detailed balance with unit sticking on r²SCAN+rVV10//rev-vdW-DF2 gives Al(MeCp)I2 adsorbed on Al-terminated D023-ZrAl3(110) (remark: the same calculation in rev-vdW-DF2 missed its lab check on binding energies; some starts fell apart, so it may be short-lived) a log10 k_des (s⁻¹) at 200 °C of -7.4, a log10 k_des (s⁻¹) at 300 °C of -3.0 and a log10 k_des (s⁻¹) at 400 °C of 0.0.